According to GGA-PBEsol, monoclinic CaAl2O4 (P21/m, monoclinic) (+2.4% uniaxial strain along [100]) has a total (electronic + ionic) dielectric constant of 11.

According to r2SCAN meta-GGA, trigonal Fr3HF2 (P-3m1, trigonal) has a total (electronic + ionic) dielectric constant of 10.

At the GGA-PBEsol level, triclinic RbMgAsBr5Cl (P1, triclinic) shows a total (electronic + ionic) dielectric constant of 10.

According to GGA-PBEsol, rhombohedral Cs2Rb2BeAsP (R3m, rhombohedral) (+2.25% biaxial strain in the (0001) plane, other dimensions held) (remark: doubtful) has a total (electronic + ionic) dielectric constant of 10.

According to GGA-PBEsol, monoclinic ordered MgS0.25Te0.75 (Cm, monoclinic) (-1% biaxial strain in the (001) plane) has a total (electronic + ionic) dielectric constant of 8.

According to GAM, orthorhombic CsO (Cmce, orthorhombic) (+0.75% uniaxial strain along [010]) has a total (electronic + ionic) dielectric constant of 9.

According to r2SCAN meta-GGA, rhombohedral Na2Li2BaP2 (R-3m, rhombohedral) has a total (electronic + ionic) dielectric constant of 16.

At the r2SCAN meta-GGA level, rhombohedral BaCa2SeO6 (R-3, rhombohedral) (+2% biaxial strain in the (0001) plane, other dimensions held) shows a total (electronic + ionic) dielectric constant of 15.

According to r2SCAN meta-GGA, orthorhombic SrSnS3 (Pnma, orthorhombic) (on the lattice of CaSnS3) has a total (electronic + ionic) dielectric constant of 22.

At the r2SCAN meta-GGA level, triclinic RbLi2BiBr3Cl3 (P1, triclinic) shows a total (electronic + ionic) dielectric constant of 10.

According to r2SCAN meta-GGA, rhombohedral SrB2PtO6 (R-3, rhombohedral) (at 8 GPa) has a total (electronic + ionic) dielectric constant of 8.

At the DFT-LDA level, WTeO6 (R-3) shows a total (electronic + ionic) dielectric constant of 33.

At the GGA-PBEsol level, CaSnSb2O8 (Cmmm) (remark: doubtful: it relaxed to a cell whose proportions differ from the given one's by over 8%) shows a total (electronic + ionic) dielectric constant of 13.

At the GGA-PBEsol level, monoclinic Ba2ZnO2Br2 (C2/m, monoclinic) shows a total (electronic + ionic) dielectric constant of 12.

According to GGA-PBEsol, tetragonal LiAlI4 (I-4, tetragonal) (remark: doubtful: it relaxed to a cell whose proportions differ from the given one's by over 8%) has a total (electronic + ionic) dielectric constant of 5.

At the GGA-PBEsol level, trigonal BeZn7S5Se3 (P3m1, trigonal) shows a total (electronic + ionic) dielectric constant of 9.